r2SCAN+U run on F3 K1 Mn1 O3 P1 in P21/c, No. 14 finished: rms displacement at 298 K (P, a) = 0.082 Å, rms displacement at 298 K (P, b) = 0.093 Å, rms displacement at 298 K (P, c) = 0.082 Å, rms displacement at 298 K (O, a) = 0.101 Å, rms displacement at 298 K (O, b) = 0.122 Å, rms displacement at 298 K (O, c) = 0.108 Å
DFT-r2SCAN run on Ba1 Ca4 Cu2 N4 in P4/ncc, No. 130 finished: rms displacement at 298 K (N, c) = 0.081 Å, rms displacement at 298 K (N, perpendicular to c) = 0.100 Å